Computed values

As measured, MgO (Fm-3m) has a band gap of 7.8 eV (direct). With r2SCAN+SOC, we obtain for periclase (MgO) a computed largest spacing between adjacent energy levels near the Fermi level of 5.669 eV and a computed highest occupied to lowest unoccupied eigenvalue gap of 5.669 eV.
With PBEsol, we obtain for a (110) slab of Nb-Ru-Rh-Al compound NbRuRhAl (~8 Å thick) an electron work function of 4.5 eV.
Calculations on the strontium tungsten gallium oxide SrWGaO5 in No. 15 with r2SCAN yield an a-axis lattice constant of 6.874 Å, a unit-cell parameter b of 9.150 Å, a unit-cell edge length c of 7.451 Å, a volumetric mass density of 6.536 g/cm3, an average distance from each atom to its closest neighbor of 1.949 Å and a cell angle beta (conventional cell) of 114.0 deg.
Calculations on the (110) face of iron chromium selenide FeCr2Se4 in No. 12 (13.6 Å thick film) with PBEsol (remark: doubtful: the average over energy may be far from the value at the Fermi level itself, and can even change the other way) yield an average DOS within approximately ±0.2 eV of the Fermi level of 0.685 states/eV per atom.
Calculations on Ag substituting for Al (next to 3 C) in Al8C3N4 in R-3m (1 in 24) with r2SCAN yield an average DOS within approximately ±0.4 eV of the Fermi level of 0.110 states/eV per atom.
With r2SCAN+rVV10, we obtain for the (001) face of Ti-Au compound Ti2Au in No. 139 (11.1 Å thick film) an electron work function of 4.3 eV.
With v2-sregTM, we obtain for neutral H in an interstitial position (H(i)) in Be-Au compound Be12Au in No. 139 (52-atom supercell) an average DOS within approximately ±0.4 eV of the Fermi level of 0.227 states/eV per atom.
With PBEsol, we obtain for the (100) surface of V2AgO6 in P-1 (6.9 Å film) a surface energy of 0.3 J m⁻².